DFT results

| compound | symmetry | system | theory | remark | result |
|---|---|---|---|---|---|
| Ca3LaTe4 | Cmmm, orthorhombic | on the lattice of Ca3LaSe4 | r2SCAN meta-GGA | - | electronic DOS in a window of about ±0.2 eV centered on the Fermi energy 0.222 states/eV per atom |
| Ti3MoC3N | R3m | -0.75% biaxial strain in the (10-10) plane | r2SCAN meta-GGA | - | electronic DOS in a window of about ±0.2 eV centered on the Fermi energy 0.360 states/eV per atom; strain energy 2.261 meV/atom; direction-averaged in-plane stress σip (positive for tension) -4.881 GPa |
| CoNb2Si2 | C2/m | - | TM | - | electronic DOS in a window of about ±0.2 eV centered on the Fermi energy 0.530 states/eV per atom |
| TiPd5Si | P4/mmm, tetragonal | - | optB88-vdW | - | electronic DOS in a window of about ±0.2 eV centered on the Fermi energy 0.477 states/eV per atom; Hill-averaged shear modulus GH 69.44 GPa; Hill Young's modulus EH 183.8 GPa; elastic stiffness constant C11 245.4 GPa; elastic stiffness constant C12 148.4 GPa; elastic stiffness constant C13 127.1 GPa |
| WRu4Ag3 | I4/mmm, tetragonal | - | optB88-vdW | - | electronic DOS in a window of about ±0.2 eV centered on the Fermi energy 1.279 states/eV per atom |
| SnGe | C2/m, monoclinic | -0.8% biaxial strain in the (001) plane | EV93 | - | electronic DOS in a window of about ±0.2 eV centered on the Fermi energy 0.009 states/eV per atom |
| WCo2 | C2/m, monoclinic | - | SCAN+rVV10 | - | electronic DOS in a window of about ±0.2 eV centered on the Fermi energy 0.983 states/eV per atom |
| YRu2Zn3 | P6/mmm, hexagonal | - | HSE06 hybrid DFT | - | electronic DOS in a window of about ±0.2 eV centered on the Fermi energy 0.611 states/eV per atom; Hill-averaged shear modulus GH 30.42 GPa; Hill Young's modulus EH 84.75 GPa; elastic stiffness constant C11 151.0 GPa; elastic stiffness constant C12 132.0 GPa; elastic stiffness constant C13 93.03 GPa |
| orthorhombic SrMoO3 | - | +1.5% uniaxial strain along [001] | OFR2 | doubtful | electronic DOS in a window of about ±0.2 eV centered on the Fermi energy 0.408 states/eV per atom |
| Ni3Pd2CuSn2 | Pm, monoclinic | on the lattice of Ni3Au2CuSn2 | WC | - | electronic DOS in a window of about ±0.2 eV centered on the Fermi energy 0.625 states/eV per atom |
| TaNb5Ir2 | P-4m2, tetragonal | - | N12 | - | electronic DOS in a window of about ±0.2 eV centered on the Fermi energy 0.623 states/eV per atom |
| NdPd2Sn2 | I4/mmm, tetragonal | -3% uniaxial strain along [100], other dimensions held | HSE06 hybrid DFT | doubtful | electronic DOS in a window of about ±0.2 eV centered on the Fermi energy 0.431 states/eV per atom; spin polarisation near the Fermi level -5.33 % |
| ReTe2 | P63/mmc, hexagonal | - | DFT-LDA | - | electronic DOS in a window of about ±0.2 eV centered on the Fermi energy 0.916 states/eV per atom |
| Sc5Fe4Cu | P4/mmm, tetragonal | - | HSEsol | - | electronic DOS in a window of about ±0.2 eV centered on the Fermi energy 0.429 states/eV per atom; spin polarisation near the Fermi level -10.30 %; largest on-site spin moment 2.772 μ_B |
| Nb2Ni | Fmmm | - | TM | - | electronic DOS in a window of about ±0.2 eV centered on the Fermi energy 0.815 states/eV per atom; mean magnitude of the group velocity on the Fermi surface 4.256 10⁵ m/s |
| Ti3MoC4 | I4/mmm, tetragonal | - | GGA-PBEsol | - | electronic DOS in a window of about ±0.2 eV centered on the Fermi energy 0.295 states/eV per atom; Hill-averaged shear modulus GH 218.8 GPa; Hill Young's modulus EH 526.9 GPa; elastic stiffness constant C11 650.5 GPa; elastic stiffness constant C12 128.2 GPa; elastic stiffness constant C13 120.0 GPa |
| Hf2ZrSe3Te3 | P3m1, trigonal | - | r²SCAN+rVV10 | - | electronic DOS in a window of about ±0.2 eV centered on the Fermi energy 0.163 states/eV per atom |
| Ge2Cd2SeTe3 | P3m1, trigonal | on the lattice of Ge2Zn2SeTe3 | r²SCAN+rVV10 | - | electronic DOS in a window of about ±0.2 eV centered on the Fermi energy 0.283 states/eV per atom |
| Y2C electride | - | +3.6% shear strain between [0001] and [11-20] | GGA-PBEsol | - | electronic DOS in a window of about ±0.2 eV centered on the Fermi energy 0.925 states/eV per atom; mean magnitude of the group velocity on the Fermi surface 2.305 10⁵ m/s; strain energy 0.958 meV/atom; shear component of the stress tensor 0.406 GPa |
| LaNiGa3 | I4mm | -0.75% uniaxial strain along [001] | GGA-PBEsol | - | electronic DOS in a window of about ±0.2 eV centered on the Fermi energy 0.491 states/eV per atom; strain energy 0.387 meV/atom; uniaxial stress σ (positive in tension) -0.710 GPa |
| Cu2MoBr6 | R-3 | - | SOGGA | - | electronic DOS in a window of about ±0.2 eV centered on the Fermi energy 0.491 states/eV per atom; spin polarisation near the Fermi level 99.29 %; largest on-site spin moment 1.806 μ_B |
| W8Al | Immm | - | LAK | - | electronic DOS in a window of about ±0.2 eV centered on the Fermi energy 0.526 states/eV per atom |
| NbCr3Al2C2 | P3m1 | - | r²SCAN+rVV10 | doubtful: the average over energy may be far from the value at the Fermi level itself, and can even change the other way | electronic DOS in a window of about ±0.2 eV centered on the Fermi energy 0.643 states/eV per atom |
| Nb2VNi | Ama2, orthorhombic | +1.6% uniaxial strain along [010] | r2SCAN meta-GGA | - | electronic DOS in a window of about ±0.2 eV centered on the Fermi energy 1.289 states/eV per atom; strain energy 2.500 meV/atom; uniaxial stress σ (positive in tension) 3.211 GPa |